Crystal	Symmetry	System	Theory	Result
Cu2SSe	#156	-	MACE-MPA-0 (machine-learned potential)	lowest optical phonon at the zone centre (negative if imaginary) 61.35 cm⁻¹
TiTaNbCo9	#38	-	DFT (PBE)	energy of formation -0.22 eV per atom
SbAlPAs	#31	-	DFT (PBEsol)	volume 24.5 Å³ per atom
Pt2NiCu3	#164	-1% equibiaxial strain in (0001)	DFT (PBEsol)	net moment 0.14 μB per atom